Task: estimate the r²SCAN+rVV10 result for MoS2 (6 layers) in stacking configuration AbA→BcB→CaC→AbA→BcB→AbA (sites labeled bottom to top, uppercase for anions and lowercase for cations) (remark: not checked against measurements).
Answer: layer 6 character of the valence-band maximum (bottom layer = 1) 9 %, K-point conduction-band minimum (CBM) measured from the upper-surface vacuum level -4.552 eV, proportion of the conduction-band-edge state localised in layer 1 from the bottom 100 %, proportion of the conduction-band-edge state localised in layer 2 from the bottom 0.00 %, proportion of the conduction-band-edge state localised in layer 3 from the bottom 0.00 % and proportion of the conduction-band-edge state localised in layer 4 from the bottom 0.00 %

Q: What does rev-vdW-DF2 with spin-orbit coupling give for a 6-layer WS2 stack with AbA CaC AbA BcB AbA BcB stacking (sites labeled bottom to top, uppercase for anions and lowercase for cations) (remark: not checked against measurements)?
A: The layer 6 character of the valence-band maximum (bottom layer = 1) is 5 %, the conduction band minimum at 0.53 of the way along Γ–K relative to the top vacuum level is -4.470 eV, the proportion of the conduction-band-edge state localised in layer 1 from the bottom is 12 %, the proportion of the conduction-band-edge state localised in layer 2 from the bottom is 38 %, the proportion of the conduction-band-edge state localised in layer 3 from the bottom is 27 % and the proportion of the conduction-band-edge state localised in layer 4 from the bottom is 12 %.

Task: estimate the r²SCAN+rVV10 result for a 6-layer stack of WSe2 in AbA BcB CaC BcB AbA BcB stacking (sites lettered from the bottom, anions in capitals) (remark: not checked against measurements).
Answer: layer 6 character of the valence-band maximum (bottom layer = 1) 1 %, conduction band minimum at 0.56 of the way along Γ–K relative to the top vacuum level -3.825 eV, proportion of the conduction-band-edge state localised in layer 1 from the bottom 5 %, proportion of the conduction-band-edge state localised in layer 2 from the bottom 12 %, proportion of the conduction-band-edge state localised in layer 3 from the bottom 16 % and proportion of the conduction-band-edge state localised in layer 4 from the bottom 27 %